gas-phase reaction RuCp2 + SiF(OSiH3)3 → RuCpF + Si(OSiH3)3(cyclo[CHCHCHCHCH]), second reactant: a molecular model of a fluoride; surface modeled: silica / r²SCAN-D4//ωB97X-D3(BJ) (remark: not checked against measurements) / heat of reaction ΔH at 298 K 363.9 kJ/mol
the gas-phase reaction TeH(SMe) → Te + MeSH / CCSD(T)//PBE0-D3(BJ) (remark: not checked against measurements; spin-orbit coupling is treated only roughly) / heat of reaction at 298 K (ΔH, negative if exothermic) 114.7 kJ/mol
gas-phase reaction BEt3 + HF → BEt2F + C2H6 / ωB97M(2)//PBE0-D3(BJ) / heat of reaction at 298 K (ΔH, negative if exothermic) -147.7 kJ/mol
the gas-phase reaction Co(CH2CHCH2)(CO)3 → Co(CO)3 + CH2CHCH2 / optB88-vdW//PBE0-D3(BJ) (remark: not checked against measurements) / ΔH_rxn at 298 K 259.0 kJ/mol
gas-phase reaction EtCpH → cyclo[C(CHCH3)CHCHCHCH] + H2, EtCpH: 1-ethylcyclopentadiene / r²SCAN-D4//PBE0-D3(BJ) (remark: not checked against measurements) / ΔH_rxn at 298 K 100.0 kJ/mol
gas-phase reaction Nb(OEt)5 + NH3 → Nb(NH2)(OEt)4 + EtOH / r²SCAN-D4//PBE0-D3(BJ) (remark: not checked against measurements) / heat of reaction at 298 K (ΔH, negative if exothermic) 53.2 kJ/mol
gas-phase reaction SeHCl → Se + HCl / ωB97M(2)//PBE0-D3(BJ) (remark: not checked against measurements) / heat of reaction at 298 K (ΔH, negative if exothermic) 132.0 kJ/mol
the gas-phase reaction Co(MeCp)2 + HF → Co(MeCp)F + MeCpH / r²SCAN-D4//PBE0-D3(BJ) (remark: not checked against measurements; a ground state's spin is unsure) / heat of reaction at 298 K (ΔH, negative if exothermic) 99.4 kJ/mol
insertion WCl₅(g) + SiCl₂(g) → W(SiCl₃)Cl₄(g) / PBE0-D3(BJ)//ωB97X-D3(BJ) (remark: the same calculation in ωB97M-V missed its lab check on transition metals' reaction enthalpies; strong spin-orbit coupling is left out) / heat of reaction ΔH at 298 K -167.7 kJ/mol
the gas-phase reaction WF6 + Si(OH)(NH2)3 → W(OSi(NH2)3)F5 + HF, second reactant: a molecular model of a silanol on nitride; surface modeled: silicon nitride / ωB97M-V//ωB97X-D3(BJ) (remark: not checked against measurements) / heat of reaction ΔH at 298 K -29.7 kJ/mol / molar Gibbs energy change on reaction at 100 °C and a pressure of 1 bar -21.0 kJ/mol / molar Gibbs energy change on reaction at 200 °C and a pressure of 1 bar -17.7 kJ/mol / molar Gibbs energy change on reaction at 300 °C and a pressure of 1 bar -14.3 kJ/mol / molar Gibbs energy change on reaction at 400 °C and a pressure of 1 bar -10.9 kJ/mol
gas-phase reaction HfCl3(NEt2) → HfCl3(NHEt) + C2H4 / r²SCAN-D4//PBE0-D3(BJ) (remark: not checked against measurements) / heat of reaction at 298 K (ΔH, negative if exothermic) 85.4 kJ/mol
the gas-phase reaction RhF3 + H2 → RhHF2 + HF / ωB97M(2)//PBE0-D3(BJ) (remark: not checked against measurements) / heat of reaction at 298 K (ΔH, negative if exothermic) -85.7 kJ/mol